According to r²SCAN with a full core hole, an O atom (neighbours Ga at 1.83 Å (which has 5 O), Ga at 1.96 Å (5 O), In at 2.26 Å (5 O)) in amorphous In-Ga-Zn oxide (In:Ga:Zn = 2:3:1) (defect-free, quenched sample 1, rearranged to a lower form, 1 eV broadening, energy scale calibrated to ZnO's measured peak) (remark: not checked against measurements; a learned potential made the glass) has an O K-edge XANES peak height (absolute cross section, peak 1 of 2) of 1.01 Mb and a peak absorption cross section at the oxygen K edge (2nd peak out of 2) of 1.28 Mb.
At the r²SCAN with a full core hole level, an O atom (neighbours In at 2.15 Å (which has 5 O), In at 2.21 Å (5 O), In at 2.28 Å (5 O), In at 2.28 Å (5 O)) in a-InGaZnO4 at a low density of 5.53 g/cm³ (melt-quench model no. 8, without defects, 1 eV smearing, energy calibration from the experimental ZnO peak position) (remark: not checked against measurements; a learned potential made the glass) shows an O K-edge XANES peak height (absolute cross section, peak 1 of 3) of 0.90 Mb, a peak absorption cross section at the oxygen K edge (2nd peak out of 3) of 0.82 Mb and a maximum cross-section of the 3rd of 3 peaks in the O K-edge absorption spectrum of 0.47 Mb.
At the r²SCAN with half a core hole level, an O atom (of a hydroxyl; neighbours Ga at 1.87 Å (which has 4 O), Ga at 2.20 Å (5 O), Ga at 2.31 Å (5 O); H at 1.008 Å; 1.01 Å from the defect) at interstitial H (charge +1; as a hydroxyl; nearest metals Ga at 2.2 Å, Ga at 2.4 Å, Ga at 2.7 Å, Ga at 2.7 Å and Ga at 2.8 Å) in amorphous In-Ga oxide (In:Ga = 1:2) (1 eV broadening, energy scale calibrated to ZnO's measured peak) (remark: not checked against measurements; a learned potential made the glass; includes a lasting rearrangement of the glass) shows an O K-edge XANES peak height (absolute cross section, peak 1 of 3) of 0.94 Mb, a peak absorption cross section at the oxygen K edge (2nd peak out of 3) of 1.53 Mb and a maximum cross-section of the 3rd of 3 peaks in the O K-edge absorption spectrum of 0.54 Mb.
According to LAK with a full core hole on r²SCAN geometries, an O atom (neighbours Ga at 1.90 Å (which has 5 O), Zn at 1.99 Å (4 O), Zn at 2.03 Å (4 O), In at 2.61 Å (6 O)) in In-Ga-Zn oxide (amorphous, 2:1:3 metal atomic ratio) (melt-quench model no. 1, without defects, 1 eV smearing, energy calibration from the experimental ZnO peak position) (remark: not checked against measurements; a learned potential made the glass) has an O K-edge XANES peak height (absolute cross section, peak 1 of 3) of 1.07 Mb, a peak absorption cross section at the oxygen K edge (2nd peak out of 3) of 0.82 Mb and a maximum cross-section of the 3rd of 3 peaks in the O K-edge absorption spectrum of 0.38 Mb.